{"formula": "adsorbate-free Ru(0001)", "case": "Cl atom (bonded to Al, and to Ru of the surface; one of 2 alike) of intact adsorbed AlCl3, coverage 0.99 × 10¹⁴ cm⁻²", "xc": "PBEsol ΔSCF on r²SCAN+rVV10 geometries", "remark": "not checked against measurements; at best metastable, as a reacted form is lower", "Cl 2p3/2 binding energy shift relative to Cl bonded to Al in gas-phase AlCl3 (work function of the adsorbate-free surface added) [eV]": -2.62}
{"formula": "clean amorphous Al2O3", "case": "Cl atom (in Cl3Ti; bonded to Ti; Cl-Ti 2.17 Å) of reacted TiCl4 (split into Cl3Ti (on Al and O) and Cl (on Al)), coverage 0.90 × 10¹⁴ cm⁻²", "xc": "r²SCAN ΔSCF on r²SCAN+rVV10 geometries", "remark": "not checked against measurements; one small patch, and a learned potential made the glass; other products may be lower", "Cl 2p3/2 core-level shift (CLS) from the line of Cl bound to Ti in gas-phase TiCl4 [eV]": -0.73, "initial-state contribution to the chlorine 2p3/2 chemical shift from chlorine bonded to titanium in TiCl4 vapour [eV]": 0.14, "final-state term of ΔBE(Cl 2p3/2) vs. gas-phase TiCl4 (reference Cl bonded to Ti) [eV]": -0.87}
{"formula": "Ir(111), with a quarter layer of O in fcc hollows (2×2)", "case": "Cl atom (bonded to B, and to Ir of the surface; one of 2 alike) of intact adsorbed BCl3, coverage 0.98 per nm²", "xc": "RPBE ΔSCF on r²SCAN+rVV10 geometries", "remark": "not checked against measurements; partly dissociated, with a bond stretched by over 18%; a bond of the surface opens", "Cl 2p3/2 binding energy shift relative to Cl bonded to B in gas-phase BCl3 (work function of the adsorbate-free surface added) [eV]": -3.14}
{"formula": "clean (100) facet of the cubic polymorph of TaN (distorted structure)", "case": "Cl atom (bonded to Si, and to Ta of the surface) of intact adsorbed SiMe3Cl, coverage 0.65 × 10¹⁴ cm⁻²", "xc": "r²SCAN ΔSCF on r²SCAN+rVV10 geometries", "remark": "not checked against measurements; the thin slab distorts; the surface is metastable, as it has a lower form; the slab is probably too thin, so it may be 0.4 eV off; at best metastable, as a reacted form is lower; the hole is probably overscreened in this small cell", "core-level Cl 2p3/2 binding-energy shift (relative to Cl bonded to Si in gaseous SiMe3Cl, after adding the adsorbate-free surface's work function) [eV]": -0.69, "final-state (screening) part of the Cl 2p3/2 shift (relative to Cl bonded to Si in gaseous SiMe3Cl, after adding the adsorbate-free surface's work function) [eV]": -2.21}
{"formula": "α-cristobalite SiO2(101) with 4.9 single silanols per nm²", "case": "Cl atom (in Cl2MoO; bonded to Mo; accepting an H bond from O) of the adsorbed product of the step O-MoOCl3* + H → O-MoOCl2* + HCl (earlier: MoOCl4 binds at O-H and loses Cl as HCl), coverage 0.61 per nm²", "xc": "HSE06 ΔSCF on r²SCAN+rVV10 geometries", "remark": "not checked against measurements; the product may have lower forms", "Cl 2p3/2 core-level shift (CLS) from the line of Cl bound to Mo in gas-phase MoOCl4 [eV]": -1.11}
{"formula": "bare β-Si3N4(0001)", "case": "Cl atom (bonded to Si of the surface) of reacted SiMe3Cl (split into C3H8Si (on N and Si), H (on N) and Cl (on Si)), coverage 0.67 per nm²", "xc": "PBEsol ΔSCF on r²SCAN+rVV10 geometries", "remark": "not checked against measurements; the surface is metastable, as it has a lower form; other products may be lower", "Cl 2p3/2 XPS chemical shift from Cl bound to Si in gas-phase chlorotrimethylsilane (TMSCl) [eV]": -0.50}
{"formula": "clean monoclinic HfO2(-111) slab", "case": "Cl atom (bonded to Al, and to Hf of the surface) of intact adsorbed AlMe2Cl, coverage 0.76 × 10¹⁴ cm⁻²", "xc": "PBEsol ΔSCF on r²SCAN+rVV10 geometries", "remark": "not checked against measurements", "core-level Cl 2p3/2 binding-energy shift (relative to Cl bonded to Al in gaseous AlMe2Cl) [eV]": -1.07}
{"formula": "adsorbate-free W(110)", "case": "Cl atom (bonded to 3 W of the surface; one of 2 alike) of the adsorbed product of the step MoO2Cl* → MoO2* + Cl* (earlier: MoO2Cl2 dissociates at its bond to Cl), coverage 0.88 × 10¹⁴ cm⁻²", "xc": "r²SCAN ΔSCF on r²SCAN+rVV10 geometries", "remark": "not checked against measurements; the product may have lower forms", "Cl 2p3/2 binding energy shift relative to Cl bonded to Mo in gas-phase MoO2Cl2 (work function of the adsorbate-free surface added) [eV]": -2.00, "Cl 2p3/2 CLS in the initial-state approximation, relative to Cl bonded to Mo in gas-phase MoO2Cl2, after addition of the adsorbate-free slab's work function [eV]": 0.86, "final-state effect on the Cl 2p3/2 core-electron binding energy shift from Cl bonded to Mo in gaseous MoO2Cl2, with energy scales aligned by adding the adsorbate-free surface's work function [eV]": -2.86}